Y2SSe2 (Immm), on the lattice of Sc2SSe2 by WC -> calculated band-gap energy 0.25 eV
HfZr2Cu (P4/mmm), (001)-plane biaxial strain: -0.8% by PET-OMat-S (machine-learned potential) (remark: without LO-TO splitting) -> highest-frequency Γ mode without LO–TO splitting 177 cm-1
BaZn2InSn (I-4m2), in the BaAu2InSn lattice by r²SCAN -> ab-plane electron-phonon resistivity at 300 K 19.58 μΩ cm, c-axis ρe-ph at 300 K 59.63 μΩ cm, electron-phonon coupling parameter 0.513, electron mean free path at 300 K 6.934 nm
Zr2MgAl (Cmmm) by HSE (remark: doubtful) -> average vF 3.997 10⁵ m/s
ordered In0.4Al0.6As0.4Sb0.6 (Imm2) by r²SCAN -> volumetric mass density 4.751 g cm⁻³, average nearest-neighbour interatomic distance 2.619 Å, cell length a 4.338 Å, b-axis length 4.338 Å, unit-cell parameter c 30.68 Å, Al-site bond length averaged over the 4 nearest neighbours 2.616 Å
In2PSb (R3m), at 3 GPa by r²SCAN -> relative volume change -4.964 %
La3Al4Ge2 (P-62m) by AM05 -> average DOS within approximately ±0.2 eV of the Fermi level 0.362 states/eV per atom
SrLu2O4 (Fd-3m), on the lattice of CaLu2O4 by HSE -> calculated band-gap energy 5.17 eV
ScInBiO2 (I4mm), +2.4% biaxial strain in the (001) plane, other dimensions held by r²SCAN -> average nearest-neighbour interatomic distance 2.369 Å, shortest center-to-vertex distance in the Bi coordination polyhedron 3.389 Å, longest Bi–neighbour distance in the first coordination sphere 3.839 Å
MgIn2SeS3 (P1), under uniaxial strain of +2.4% in the [100] direction by GGA-PBEsol -> lowest zone-center optical phonon frequency (negative if imaginary) 74.69 cm-1, average ε∞ 5.872, polarization-averaged long-wavelength refractive index 2.423
Mo2N (R-3m) by PBEsol+DMFT -> largest long-lived d-shell local moment in the paramagnetic state 0.086 μ_B, max. instantaneous d moment 1.742 μ_B, quasiparticle mass renormalization 1.130
Sr2Cu (Pnnm), on the lattice of Sr2Au by r2SCAN+D3(BJ) -> average DOS within approximately ±0.2 eV of the Fermi level 0.664 states/eV per atom
BeAg2SnS4 (I-4) by AK13 -> calculated direct gap Eg,dir 1.929 eV
B2 VRu, under uniaxial strain of +4.5% in the [111] direction by HSE -> average DOS within approximately ±0.2 eV of the Fermi level 1.170 states/eV per atom, average vF 4.050 10⁵ m/s, E_strained − E_unstrained 14.03 meV atom⁻¹, applied uniaxial stress (σ > 0 for tension) 8.806 GPa
LiAsN2 (I-42d) by HSE -> calculated direct gap Eg,dir 5.158 eV, G_Hill 74.57 GPa, Young's modulus (Voigt–Reuss–Hill average) 184.2 GPa, elastic stiffness constant C11 200.4 GPa, elastic stiffness constant C12 35.70 GPa, elastic stiffness constant C13 103.0 GPa
ScYAl2N4 (P2/m), in the ScInAl2N4 lattice by GGA-PBEsol -> calculated direct gap Eg,dir 0.513 eV